Crystal & Space group & Case & Method & Result \\
\hline
BaAg2SnSe3Te & P1 & (001) biaxial strain, ε = -3% & DFT-r2SCAN & median optical transition energy E_med 4.381 eV; E_strain 8.799 meV per atom; average in-plane normal stress (+ tensile, − compressive) -1.560 GPa \\
CoAsS (cobalt sulfarsenide) & Pmn2_1 & - & DFT-r2SCAN & median optical transition energy E_med 3.103 eV \\
NaBrF2 & R-3m & -3.6% biaxial strain in the (0001) plane & DFT-r2SCAN & median optical transition energy E_med 8.701 eV; E_strain 7.999 meV per atom; average in-plane normal stress (+ tensile, − compressive) -1.903 GPa \\
Pb2FeH6 & Fm-3m & - & optPBE-vdW & median optical transition energy E_med 4.564 eV \\
perovskite yttrium scandate & - & +1.5% [100] uniaxial strain & DFT-r2SCAN & median optical transition energy E_med 8.811 eV; E_strain 2.186 meV per atom; uniaxial stress (tension positive) 3.971 GPa \\
Li2AgF3 & P-3m1 & at 1.5 GPa & DFT (LDA) & median optical transition energy E_med 8.356 eV \\
SnS2 (tin disulfide) & P-6m2 & - & rev-vdW-DF2 & median optical transition energy E_med 4.793 eV \\
B4BiAsSb2 & Amm2 & (001) biaxial strain, ε = +1.6% & DFT-PBEsol & median optical transition energy E_med 4.389 eV; E_strain 5.465 meV per atom; average in-plane normal stress (+ tensile, − compressive) 3.252 GPa \\
CaSnO3 (calcium stannate) & R-3 & sheared by +1.5% between the [1-100] and [11-20] axes & DFT-PBEsol & median optical transition energy E_med 8.512 eV; E_strain 0.565 meV per atom; σ_shear 0.886 GPa \\
Bi2AlS4I & C2/m & +2% biaxial strain in the (001) plane & DFT-r2SCAN & median optical transition energy E_med 4.232 eV; E_strain 5.081 meV per atom; average in-plane normal stress (+ tensile, − compressive) 1.552 GPa \\
Pb2CdSn3S6 & C2/m & - & DFT-PBEsol & median optical transition energy E_med 2.366 eV \\
NaHSe (sodium hydrogen selenide) & C2/m & - & N12 & median optical transition energy E_med 6.494 eV \\
orthorhombic CsPbBr3 & Pnma & -2.4% uniaxial strain along [010], other dimensions held & DFT-r2SCAN & median optical transition energy E_med 6.433 eV; E_strain 2.214 meV per atom; uniaxial stress (tension positive) -0.707 GPa \\
CrS2 & Fmm2 & - & r2SCAN-L & median optical transition energy E_med 2.723 eV \\
PbBPO5 (lead borophosphate) & P3_121 & (10-10) biaxial strain, ε = -1.2% & DFT-r2SCAN & median optical transition energy E_med 10.38 eV; E_strain 2.695 meV per atom; average in-plane normal stress (+ tensile, − compressive) -2.626 GPa \\
Pb2GeO4 (lead orthogermanate) & I4/mmm & - & HSE06+BSE & median optical transition energy E_med 5.854 eV \\
NaYSSe & R3m & sheared by +4.5% between the [0001] and [1-100] axes & mBJ & median optical transition energy E_med 6.470 eV \\
Rb2TeO2F4 & I4/m & -2.25% uniaxial strain along [100] & HLE16 & median optical transition energy E_med 12.07 eV \\
Pb2HgO2Cl2 & C2/m & (010) biaxial strain, ε = +2.4% & DFT (LDA) & median optical transition energy E_med 5.778 eV; E_strain 3.734 meV per atom; average in-plane normal stress (+ tensile, − compressive) 1.194 GPa \\
Mg2CuGaSe4 & I-4 & - & DFT-PBEsol & median optical transition energy E_med 4.951 eV; orientationally averaged effective hole mass (harmonic average) 0.419 m_0 \\
K6OSe2 & P-3m1 & - & LAK & median optical transition energy E_med 6.158 eV \\
CdHgTiSe4 & I-4 & - & DFT-PBEsol & median optical transition energy E_med 3.043 eV \\
BTe & Fmm2 & - & mTASK & median optical transition energy E_med 5.971 eV \\
MgK2SiTeSe3 & Cm & - & DFT-r2SCAN & median optical transition energy E_med 6.171 eV \\
Ca5B3O9F & Cm & - & DFT-r2SCAN & median optical transition energy E_med 11.09 eV \\
SbOBr (antimony oxybromide) & P4/nmm & - & rev-vdW-DF2 & median optical transition energy E_med 4.737 eV \\
PbNb2O6 & Pmma & on the lattice of BaNb2O6 & DFT-r2SCAN & median optical transition energy E_med 5.764 eV \\
KCN (potassium cyanide) & Cc & - & HSE06+BSE & median optical transition energy E_med 9.444 eV \\
InAl3As3P & Amm2 & sheared by +1.5% between the [100] and [001] axes & DFT-r2SCAN & median optical transition energy E_med 4.718 eV; E_strain 0.875 meV per atom; σ_shear 0.795 GPa \\
In3Al2Sb5 & R3m & - & DFT-r2SCAN & median optical transition energy E_med 3.462 eV \\
monoclinic copper germanium sulfide & - & - & DFT-r2SCAN & median optical transition energy E_med 3.433 eV; total energy with respect to the Imm2-ordered phase -2.436 meV per atom \\
K3Ag3SbAs & R3m & - & DFT-r2SCAN & median optical transition energy E_med 3.194 eV \\